Compound	Space group	System	Method	Result	experiment
Nb2AlScO8	Cm	-	rSCAN	mean electron mass 1.15 electron masses	-
NaCl-type AgI	-	+1.6% biaxial strain in the (001) plane	PBE+D3	calculated band gap 0.7 eV	unstrained AgI (phase not stated): band gap 2.8 eV (direct)
GaAl2P3	Imm2	-	RPBE+D3	calculated smallest direct gap 2.003 eV	-
1T-SnSe2	P-3m1	-	PBE+D3(BJ)	elastic constant C33 30.83 GPa; elastic constant C44 10.75 GPa; Poisson's ratio (Hill average) 0.260	-